At the DFT-HSE06 level, SrCo6O11 (P6_3/mmc, #194) shows a calculated band gap of 1.23 eV.